{"formula": "a-In–Ga–Zn–O with cation ratio In:Ga:Zn = 1:2:1", "case": "O atom (bonded to 2 In and 2 Ga; 2.95 Å from the defect) at interstitial H (charge -1; as H on metal; nearest metals Zn at 1.7 Å, Ga at 1.9 Å, Ga at 2.5 Å, Ga at 2.8 Å and Zn at 3.1 Å)", "xc": "r2SCAN", "remark": "such values missed their lab check; a learned potential made the glass; usually not the lowest form at this charge; includes a lasting rearrangement of the glass", "oxygen-17 quadrupolar coupling C_Q [MHz]": 3.06, "EFG asymmetry parameter η": 0.27}
{"formula": "amorphous InGaZnO₄ quenched at 3 K/ps", "case": "interstitial H (charge 0; as H on metal; nearest metals Zn at 1.8 Å, Ga at 2.7 Å, Zn at 2.8 Å, Ga at 3.1 Å and Ga at 3.2 Å)", "xc": "r2SCAN", "remark": "not checked against measurements; a learned potential made the glass; this form is never the stable one in HSE06", "overall ESR hyperfine broadening from In, Ga and H nuclei (standard deviation σ) [mT]": 20.9, "root-mean-square width of the entire electron spin resonance spectrum arising from indium, gallium and hydrogen hyperfine interactions (neglecting the nucleus that broadens it most) [mT]": 3.0, "spin delocalization (participation ratio, fraction of the ~170-atom cell)": 0.024}
{"formula": "β-Si₃N₄", "case": "Hᵢ–C_Si complex, net spin 1 μB at charge 0 and 0 μB at charge -1, in a metastable form at charge 0", "xc": "DD-r2SCAN", "remark": "it has rearranged away from the named sites; one charge is never the lowest (negative U); from an extrapolated curve; such barriers missed their lab check, and real ones can be far lower", "Eb,p (classical, CC diagram, q = -1 before capture) [eV]": 0.67}
{"formula": "single Cr atom on Se-deficient freestanding monolayer 1H-MoSe₂, one Se atom removed from the top surface", "case": "where it lands from below", "xc": "r2SCAN+rVV10", "Bader effective charge of Cr, positive for electron loss [e]": 0.82, "Hirshfeld atomic spin moment, Cr [μ_B]": 4.43, "total magnetization [μ_B]": 6, "nearest-neighbour Cr–Se distance [angstrom]": 2.49, "nearest-neighbour Cr–Mo distance [angstrom]": 3.10}
{"formula": "amorphous oxide of Ga and Zn in the atomic ratio 5:1", "case": "Ga atom (neighbours O at 1.86, 1.91 and 1.91 Å; H at 1.95 Å; nearest metal Ga at 2.96 Å; 1.69 Å from the defect) with the most spin in its sphere at an O vacancy holding one H (charge 0; as H on metal; the missing O was bonded to 3 Ga; nearest metals Ga at 1.7 Å, Ga at 2.2 Å, Ga at 2.3 Å, Zn at 3.2 Å and Ga at 3.5 Å)", "xc": "r2SCAN", "remark": "not checked against measurements; a learned potential made the glass; this method's Ga and In couplings were 30 to 70% too small in two measured radicals; the isotropic part lacks core polarization; this form is never the stable one in HSE06", "isotropic average Tr(A)/3 of the ⁶⁹Ga hyperfine tensor [MHz]": 2727, "smallest-magnitude ⁶⁹Ga A-tensor principal value [MHz]": 2667, "⁶⁹Ga hyperfine principal value (intermediate in magnitude) [MHz]": 2669, "⁶⁹Ga HFC tensor principal value of greatest magnitude [MHz]": 2844}
{"formula": "clean germanium (001) surface with a 2×1 reconstruction", "case": "reaction AsH3(g) → AsH2* + H* (dissociative adsorption) at the two atoms of one dimer (bare Ge and bare Ge), 2.56 nm² cell", "xc": "rev-vdW-DF2//r2SCAN+rVV10", "remark": "not checked against measurements", "adsorption energy before reaction, E(adsorbed) − E(separated) [eV]": -0.62, "ΔE_rxn from the separated reactants to the product [eV]": -1.39}
{"formula": "SiO₂(101) (α-cristobalite, single SiOH: 4.9 nm⁻²)", "case": "Si atom (in a molecule with no bond to the surface; bonded to N and 3 C; one of 2 alike) of intact adsorbed SiMe3(NHSiMe3), coverage 0.61 per nm²", "xc": "r2SCAN on r2SCAN+rVV10 geometries", "net Bader charge of the silicon atom in the ground state [e]": 2.87, "Bader charge of Si with the core hole (hole charge included) [e]": 2.08, "Bader electrons gained by the adsorbate upon core-hole creation (overestimates the charge transfer)": 0.06, "full span of initial-state Si 2p3/2 XPS shifts within the set of like atoms (highest − lowest) [eV]": 0.08}
{"formula": "a free-standing (011) film of 12 cation layers cut from monoclinic (P21/c) ZrO2", "case": "bare", "xc": "PBEsol on r2SCAN+rVV10 geometries", "remark": "not checked against measurements", "γ_surf (mean of both faces) [J/m^2]": 1.49, "energy above the bulk monoclinic (P21/c) polymorph [meV per cation]": 294.1, "absolute value of the vacuum-level discontinuity across the film [eV]": 0.00}